At the RPBE at r2SCAN's lattice level, the ($\mathrm{N_{P}}$–$\mathrm{O_{P}}$) defect complex in zinc-blende gallium(III) phosphide (F$\bar{4}$3m) (defect charge 0, Cs point symmetry) shows an average distance between the defect O and its 3 neighbouring Ga atoms in a supercell of 64 lattice sites sampled at a single k-point of 2.038 angstrom and an average distance between the defect N and its 4 neighbouring Ga atoms in a supercell of 64 lattice sites sampled at a single k-point of 2.059 angstrom.